Computed values

1. Cs2CuRuCl6 (P-3m1): r2SCAN+rVV10 Fermi-level density of states 0.18 per eV per atom
2. Ti₆IrGa₃ intermetallic (P2₁/m, monoclinic): r²SCAN Fermi-level density of states 0.53 per eV per atom
3. Ba₂CuZn₇ intermetallic (P-4m2, tetragonal): r²SCAN Fermi-level density of states 0.55 per eV per atom
4. Mo2TeSe3 (Pm): r2SCAN+rVV10 Fermi-level density of states 0.12 per eV per atom
5. Ta3Nb5 (P4/mmm): r²SCAN Fermi-level density of states 1.40 per eV per atom
6. CaYRh₂ intermetallic (Fm-3m, cubic): r²SCAN Fermi-level density of states 0.35 per eV per atom
7. lanthanum silicide (La₅Si₂) (C2/c, monoclinic): r²SCAN Fermi-level density of states 0.96 per eV per atom
8. Pd₁₅InBi₄ intermetallic (P4/mmm, tetragonal): r²SCAN Fermi-level density of states 0.60 per eV per atom
9. hafnium carbide (Hf₁₀C₉) (C2/c, monoclinic): r²SCAN Fermi-level density of states 0.20 per eV per atom
10. PdIrTe3 (Cmc21): r²SCAN Fermi-level density of states 0.65 per eV per atom
11. Ca₃LaAl₈ intermetallic (R3m, rhombohedral): r²SCAN Fermi-level density of states 0.42 per eV per atom
12. Pd₇Au₂ intermetallic (P-31m, trigonal): r²SCAN Fermi-level density of states 1.09 per eV per atom